{"formula": "InGaSe3", "sg": "Cmc21", "case": "sheet, 2 layers", "xc": "r²SCAN+D3(BJ)", "remark": "doubtful", "directionally averaged hole effective mass (harmonic mean) [mₑ]": 0.617}
{"formula": "Ba3SrPd4Te4", "sg": "C2", "xc": "r2SCAN", "remark": "doubtful", "directionally averaged hole effective mass (harmonic mean) [mₑ]": 0.255}
{"formula": "orthorhombic SnPb2Mg2Se2Te3", "sg": "Imm2, No. 44", "xc": "PBEsol", "remark": "doubtful", "directionally averaged hole effective mass (harmonic mean) [mₑ]": 0.213}
{"formula": "monoclinic Cs2TlAs", "sg": "P2_1/m, No. 11", "xc": "SCAN", "remark": "doubtful: the gap is so narrow that the bands may be inverted", "directionally averaged hole effective mass (harmonic mean) [mₑ]": 0.637}
{"formula": "monoclinic Ca2MnBr6", "sg": "C2/m, No. 12", "case": "2D form, 1 layer", "xc": "HSE06", "directionally averaged hole effective mass (harmonic mean) [mₑ]": 1.054, "largest local spin magnetic moment μ_spin [μB]": 4.670}
{"formula": "monoclinic ScIn3Al3N7", "sg": "Cm, No. 8", "xc": "PBEsol", "directionally averaged hole effective mass (harmonic mean) [mₑ]": 0.939}
{"formula": "tetragonal ordered CsCdBr2.5Cl0.5", "sg": "I4/mmm, No. 139", "xc": "PBEsol", "remark": "doubtful", "directionally averaged hole effective mass (harmonic mean) [mₑ]": 0.461}
{"formula": "monoclinic ZrPt2S2Se4", "sg": "Cm, No. 8", "xc": "r²SCAN+D3(BJ)", "remark": "doubtful", "directionally averaged hole effective mass (harmonic mean) [mₑ]": 0.956}
{"formula": "monoclinic ordered MgSn0.5Ge0.5N2", "sg": "Pc, No. 7", "xc": "r²SCAN+rVV10", "directionally averaged hole effective mass (harmonic mean) [mₑ]": 0.555}
{"formula": "tetragonal indium(III) phosphate", "sg": "I-4, No. 82", "xc": "BEEF-vdW", "remark": "doubtful", "directionally averaged hole effective mass (harmonic mean) [mₑ]": 4.462}
{"formula": "tetragonal BPSe4", "sg": "I-4, No. 82", "xc": "r2SCAN", "directionally averaged hole effective mass (harmonic mean) [mₑ]": 0.439}
{"formula": "orthorhombic CaY2Se4", "sg": "Imma, No. 74", "xc": "r2SCAN", "directionally averaged hole effective mass (harmonic mean) [mₑ]": 0.695}
{"formula": "CdPSe2S", "sg": "C2/m", "case": "sheet, 1 layer", "xc": "TM", "directionally averaged hole effective mass (harmonic mean) [mₑ]": 0.575}
{"formula": "orthorhombic SrO4Cl2", "sg": "Ccce, No. 68", "case": "2D form, 2 layers", "xc": "rev-vdW-DF2", "remark": "doubtful", "directionally averaged hole effective mass (harmonic mean) [mₑ]": 3.036}
{"formula": "rhombohedral magnesium hafnate", "sg": "R-3, No. 148", "xc": "PBEsol", "remark": "doubtful", "directionally averaged hole effective mass (harmonic mean) [mₑ]": 2.106}
{"formula": "trigonal InGeTe3", "sg": "P-31m, No. 162", "case": "2D form, 1 layer", "xc": "rVV10", "remark": "doubtful", "directionally averaged hole effective mass (harmonic mean) [mₑ]": 0.229}